Computed values

1. the reaction CH3C(CH2)OH* → CH3C(CH)OH* + H* on Ru(10-11): r2SCAN+rVV10//rev-vdW-DF2 (remark: the same calculation in rev-vdW-DF2 missed its lab check) E_a from the adsorbed reactant 0.34 eV, transition-state level on the energy profile, with the gas-phase reactant as zero -1.71 eV
2. the reaction SiH* → H* + Si* on Mo(110) precovered with 14.3 Si per nm², 1.12 nm² cell: optB88-vdW//rev-vdW-DF2 (remark: the same calculation in rev-vdW-DF2 missed its lab check on clean surfaces' barriers; the surface itself rearranges) E_a from the adsorbed reactant 0.26 eV, transition-state energy relative to that on the clean surface, both referenced to the gas phase 1.32 eV